DFT results

Ba₂Pt₆ZnAs [C2/m] by r2SCAN meta-GGA → N(E_F) with SOC 0.39 per eV per atom